Calculated properties

We ran r²SCAN on HSE06 geometries on Ru incorporated on the Si sublattice (Ru_{Si}) in 4H-SiC (4H polytype, charge +1, spin 1/2, on the hexagonal site of Si, about C1 symmetry, nucleus: C with 3 Si at 1.90 to 1.91 Å and 1 Ru at 1.95 Å, 1.95 Å from the atom with the most spin, mean of 3 alike) (remark: sensitive to the k-mesh) and found that its spin-up minus spin-down electron count in the atom's Voronoi cell is 0.024 electrons.